Calculated properties

InSrBa in Pnma was studied in r2SCAN, where its electronic DOS at the Fermi energy equals 1.29 per eV per atom.

Ga2InYCl6 in R3 was studied in r2SCAN+rVV10, where its conduction-band effective mass equals 1.90 m0.